First-principles data

orthorhombic Ni5AlP2 (#71) by r²SCAN -> reflectance (450 nm) 43 %, reflectance (550 nm) 53 %, reflectance (633 nm) 58 %, reflectance (650 nm) 60 %
Th4Sb3N4 (Amm2) by r²SCAN -> reflectance (450 nm) 36 %, reflectance (550 nm) 43 %, reflectance (633 nm) 34 %, reflectance (650 nm) 32 %
tetragonal Sc5Pd4Ga (#123) by r²SCAN -> reflectance (450 nm) 30 %, reflectance (550 nm) 42 %, reflectance (633 nm) 55 %, reflectance (650 nm) 56 %
monoclinic Zn2In3Ga7 (#10) by r²SCAN -> reflectance (450 nm) 84 %, reflectance (550 nm) 84 %, reflectance (633 nm) 83 %, reflectance (650 nm) 83 %
Zr5Ga (P-62m) by r²SCAN -> reflectance (450 nm) 56 %, reflectance (550 nm) 60 %, reflectance (633 nm) 64 %, reflectance (650 nm) 64 %
DyRhIn (P-62m) by r²SCAN -> reflectance (450 nm) 53 %, reflectance (550 nm) 47 %, reflectance (633 nm) 46 %, reflectance (650 nm) 48 %
YNi2Sn (Pmma) by r²SCAN -> reflectance (450 nm) 50 %, reflectance (550 nm) 54 %, reflectance (633 nm) 57 %, reflectance (650 nm) 56 %
SrPdCd2 (Cmcm) by r²SCAN -> reflectance (450 nm) 51 %, reflectance (550 nm) 64 %, reflectance (633 nm) 71 %, reflectance (650 nm) 70 %
rhombohedral Zr2CTe (#160) by r²SCAN -> reflectance (450 nm) 39 %, reflectance (550 nm) 41 %, reflectance (633 nm) 44 %, reflectance (650 nm) 45 %
tetragonal Sc4C2ON (#119) by r²SCAN -> reflectance (450 nm) 28 %, reflectance (550 nm) 32 %, reflectance (633 nm) 31 %, reflectance (650 nm) 31 %
Ba2ZnSn3 (Fmmm) by r²SCAN -> reflectance (450 nm) 41 %, reflectance (550 nm) 46 %, reflectance (633 nm) 46 %, reflectance (650 nm) 46 %
cubic ZrNi4Zn (#216) by r²SCAN -> reflectance (450 nm) 50 %, reflectance (550 nm) 53 %, reflectance (633 nm) 63 %, reflectance (650 nm) 63 %
tetragonal Ca2YCu2 (#127) by r²SCAN -> reflectance (450 nm) 52 %, reflectance (550 nm) 60 %, reflectance (633 nm) 61 %, reflectance (650 nm) 61 %
rhombohedral LaRh2PdGa4 (#166) by r²SCAN -> reflectance (450 nm) 47 %, reflectance (550 nm) 49 %, reflectance (633 nm) 53 %, reflectance (650 nm) 52 %
hexagonal SrPt2Zn3 (#191) by r²SCAN -> reflectance (450 nm) 47 %, reflectance (550 nm) 63 %, reflectance (633 nm) 70 %, reflectance (650 nm) 71 %
hexagonal BaGe3 (#194) by r²SCAN -> reflectance (450 nm) 54 %, reflectance (550 nm) 53 %, reflectance (633 nm) 52 %, reflectance (650 nm) 52 %
orthorhombic LaRu2AsN (#63) by r²SCAN -> reflectance (450 nm) 48 %, reflectance (550 nm) 53 %, reflectance (633 nm) 54 %, reflectance (650 nm) 53 %
tetragonal ZrNi2Pt (#123) by r²SCAN -> reflectance (450 nm) 62 %, reflectance (550 nm) 62 %, reflectance (633 nm) 62 %, reflectance (650 nm) 62 %
Mg4HfIn7 (P-3m1) by r²SCAN -> reflectance (450 nm) 82 %, reflectance (550 nm) 82 %, reflectance (633 nm) 79 %, reflectance (650 nm) 79 %
PrAuAl (Pnma) by r²SCAN -> reflectance (450 nm) 43 %, reflectance (550 nm) 51 %, reflectance (633 nm) 56 %, reflectance (650 nm) 56 %
trigonal RbKAu2Te2 (#164) by r2SCAN+rVV10 -> reflectance (450 nm) 25 %, reflectance (550 nm) 23 %, reflectance (633 nm) 23 %, reflectance (650 nm) 23 %
monoclinic Ag2Au8Ga (#12) by r²SCAN -> reflectance (450 nm) 49 %, reflectance (550 nm) 72 %, reflectance (633 nm) 83 %, reflectance (650 nm) 84 %
rhombohedral Zn7Ga6 (#166) by r²SCAN -> reflectance (450 nm) 88 %, reflectance (550 nm) 88 %, reflectance (633 nm) 89 %, reflectance (650 nm) 89 %
monoclinic Ta2NbZn (#11) by r²SCAN -> reflectance (450 nm) 50 %, reflectance (550 nm) 52 %, reflectance (633 nm) 58 %, reflectance (650 nm) 59 %